Calculated properties

Formula & Case & Theory & Remark & Isotropic hyperfine coupling constant of ¹⁷⁷Hf [MHz] & ¹⁷⁷Hf dipolar HFC A_dip (A∥ = A_iso + 2A_dip) [MHz] \\
\hline
ferroelectric orthorhombic hafnium oxide & titanium–oxygen complex (Ti_Hf–O_i), charge -1, spin 1/2, about C1 symmetry, nucleus: Hf with 8 O at 2.08 to 2.46 Å, 2.09 Å from the atom with the most spin & HSE06 & this charge is never the stable one; the electron may be partly the host's own; the isotropic part lacks core polarization & -23.9 & 0.84 \\